rhombohedral Zr4RhIr2 [R-3m, #166] by DFT (r2SCAN) -> electronic DOS at the Fermi energy 0.71 per eV per atom
orthorhombic Ba7Al4Si9 [Fmm2, #42] by DFT (r2SCAN) -> electronic DOS at the Fermi energy 0.32 per eV per atom
orthorhombic ordered BaGe0.5Si0.5 [Amm2, #38] by DFT (r2SCAN) -> electronic DOS at the Fermi energy 0.24 per eV per atom
Ba3AgAl4 [Pmmn] by DFT (r2SCAN) -> electronic DOS at the Fermi energy 0.35 per eV per atom